First-principles data

Task: estimate the HSE06 ΔSCF on r2SCAN geometries result for Si on C's site next to vanadium (V, which isn't a vacancy) on Si's site in 4H-SiC in P63mc (4H polytype, charge +1, on the C site with 4 Si at 1.89 Å and the Si site with 4 C at 1.88 to 1.89 Å, atom: V with 4 C at 1.91 to 2.37 Å and 4 Si at 2.29 to 2.63 Å, part of the defect) (remark: such values missed their lab check, which had only other elements).
Answer: core-level shift of the V 2p binding energy, referenced to vanadium (V) substituting for Si in charge state +1 -0.92 eV